r2SCAN+U+rVV10 shifted to the HSE06 gap predicts that BeFe2Br8 (P1) has a photon energy hν at the 1 per micron onset of direct absorption of 2.85 eV, a theoretical absorption edge offset above E_g of 0.09 eV, a photon energy hν at the 10 per micron onset of direct absorption of 3.01 eV, a direct absorption coefficient at 589 nm of 0.00 per μm and a limiting efficiency of a 0.5-micrometre-thick solar cell based on the direct absorption spectrum of 6.3 %. r2SCAN meta-GGA gives Ga2IrNiLa (P4/nmm) an ε_2^inter(0.5 eV) of 66, an ε_2^inter(0.75 eV) of 47, an ε_2^inter(1 eV) of 33, an ε_2^inter(1.25 eV) of 23, an ε_2^inter(1.5 eV) of 23 and an ε_2^inter(2 eV) of 24. r2SCAN meta-GGA gives Rh5Mg6 (Immm) a g(E_F) of 0.46 per eV per atom. r2SCAN+rVV10 gives Ga2PbI2Br2 (C2/m) an E_f of -0.58 eV/atom.